Simulation summary

band alignment in G0W0 (on r²SCAN's bands) gives a Rb<sub>2</sub>CaSnO<sub>4</sub>(100) slab in Pbcn, #60 an E<sub>vac</sub> − E<sub>VBM</sub> (G0W0, lowest-energy surface) of 2.82 eV and an electron affinity from one-shot GW of -2.11 eV.
band alignment in G0W0 (on r²SCAN's bands) gives a BaY<sub>2</sub>F<sub>8</sub>(100) slab in C2/m, #12 an E<sub>vac</sub> − E<sub>VBM</sub> (G0W0, lowest-energy surface) of 11.46 eV and a G0W0 electron affinity of the most stable surface of -0.12 eV.